We ran DFT-HSE06 on a sheet of PtS2 and found that its computed minimum direct band gap is 2.737 eV.
When Ga2In2SSe3 (No. 156) is calculated with DFT-HSE06, the computed minimum direct band gap is 1.395 eV.
When BiSbS3 (No. 160) is calculated with DFT-PBE, the computed minimum direct band gap is 0.383 eV.
We ran GW (G0W0 from PBE) on CaCdF4 (No. 65) and found that its computed minimum direct band gap is 7.820 eV.
We ran rSCAN on tungstia (No. 130) (8 GPa) and found that its computed minimum direct band gap is 1.701 eV. When WO3 (P21/c) at ambient pressure is measured, the smallest direct gap is 3.5 eV (direct optical gap, photoelectrochemical).
We ran rSCAN on hexagonal lanthanum oxysulphide (No. 164) (-1.2% (10-10) biaxial strain) and found that its computed minimum direct band gap is 3.909 eV.
When Sn3SiO8 (No. 12) (-1% (001) biaxial strain) is calculated with DFT-r2SCAN, the computed minimum direct band gap is 2.258 eV.
We ran DFT-HSE06 on germanous oxide (No. 36) (4 GPa) and found that its computed minimum direct band gap is 2.851 eV.
When TaY3O7 (No. 63) is calculated with HSE06@PBE, the computed minimum direct band gap is 5.484 eV.
When PbZrO3 (Pm-3m) (on the lattice of PbTiO3) is calculated with GLLB-SC, the computed minimum direct band gap is 4.467 eV.
We ran GW (G0W0 from PBE) on ZrPCl (P-4m2) and found that its computed minimum direct band gap is 1.372 eV.
We ran GLLB-SC on Ti2ZrPb3O9 (No. 25) (-1% (001) biaxial strain) and found that its computed minimum direct band gap is 3.798 eV.
We ran LDA+U on Li2Mg3F8 (R-3m) and found that its computed minimum direct band gap is 6.859 eV.
We ran RPBE on tetragonal zirconium(IV) oxide and found that its computed minimum direct band gap is 4.171 eV. Measurements on ZrO2 (tetragonal, P42/nmc) find a smallest direct gap of 5.87 eV (film, nanostructure, 5 nm layers in Al2O3 nanolaminate, Al2O3 absorption subtracted, optical transmission and reflection).
When ZrAl2SrO6 (No. 123) is calculated with GW (G0W0 from PBE), the computed minimum direct band gap is 3.830 eV.
We ran DFT-PBE on SrC2N2S2 (C2/c) and found that its computed minimum direct band gap is 3.819 eV.